DFT results

r2SCAN run on Ho (R-3m) finished: bulk modulus B0 = 43 GPa; vs expt.: Ho (P63/mmc): bulk modulus 40.8 GPa
r2SCAN run on SrCaPt2Sn4 (Amm2) finished: bulk modulus B0 = 66 GPa
r²SCAN+rVV10 run on NdTe (neodymium monotelluride) (Fm-3m, cubic) finished: bulk modulus B0 = 66 GPa
r2SCAN run on ScCuAs2 (P4/nmm, tetragonal) finished: bulk modulus B0 = 103 GPa
r2SCAN run on Ta2Nb9 (C2/m) finished: bulk modulus B0 = 180 GPa
r2SCAN run on SrP3 (C2/m) finished: bulk modulus B0 = 51 GPa
r2SCAN run on HfMo3Mn8 (P3m1, trigonal) finished: bulk modulus B0 = 119 GPa
r2SCAN run on ZrBi (P213, cubic) finished: bulk modulus B0 = 97 GPa
r2SCAN run on AgAuSe4 (P2/c) finished: bulk modulus B0 = 37 GPa
r2SCAN run on Sr4SnO6 (R-3c, rhombohedral) finished: bulk modulus B0 = 98 GPa
r2SCAN run on Bi4Ru2O11 (P-1, triclinic) finished: bulk modulus B0 = 107 GPa
r2SCAN run on half-Heusler MnCoSb (F-43m, cubic) finished: bulk modulus B0 = 103 GPa
r2SCAN run on Ca3(BO3)As (P63/mmc, hexagonal) finished: bulk modulus B0 = 70 GPa
r2SCAN run on Nb3SeS3 (P63/m, hexagonal) finished: bulk modulus B0 = 85 GPa
r2SCAN run on Fe2CoSn (F-43m, cubic) finished: bulk modulus B0 = 154 GPa
r²SCAN+rVV10 run on Hg3ZrSe2Cl6 (P21/c) finished: bulk modulus B0 = 24 GPa
r²SCAN+U run on 12H-Na2Ba6Mn2Ru2O17 finished: bulk modulus B0 = 80 GPa
r²SCAN+rVV10 run on CrSbS4 (C2/m, monoclinic) finished: bulk modulus B0 = 39 GPa
r2SCAN run on LaNiCuP2 (I-4m2, tetragonal) finished: bulk modulus B0 = 108 GPa
r²SCAN+rVV10 run on La6RhP2S3 (C2/m) finished: bulk modulus B0 = 80 GPa
r²SCAN+rVV10 run on C14H8AgN5 (C2/c) finished: bulk modulus B0 = 22 GPa
r2SCAN run on BaSrCuGeSi2 (Fmmm, orthorhombic) finished: bulk modulus B0 = 60 GPa
r2SCAN run on Cu3(PF6)F6 (Im-3m, cubic) finished: bulk modulus B0 = 88 GPa
r2SCAN run on Cu4InP10 (R3m, rhombohedral) finished: bulk modulus B0 = 68 GPa